According to r2SCAN+rVV10, a slab model of the orthorhombic Pca21 Hf₀.₅Zr₀.₅O₂ (011) surface (free-standing, 6 cation layers) ([001] polar axis, Hf and Zr on alternating atomic planes, adsorption of 3 H₂O per face plus transfer of 1 H⁺ from the positive to the negative face in each 37 Å² cell) (remark: not checked against measurements; the bare film is only metastable) has an energy change from the bare film (per cell, taking up H2O, negative if favorable) of -10.339 eV.